First-principles data

Crystal & Symmetry & System & Theory & Remark & Result \\
\hline
tetragonal Ag$_{2}$BaAs$_{2}$ & I4/mmm, tetragonal & (100) surface, 6.7 Å thick film & PBE & - & near-Fermi-level density of states (DOS, window half-width ≈ 0.2 eV) 0.424 states/eV per atom \\
FeB-type hafnium monosilicide & - & (100) surface, 10.2 Å thick film & LDA & doubtful: it includes the strain energy of another functional's geometry & surface formation energy 2.85 J/m² \\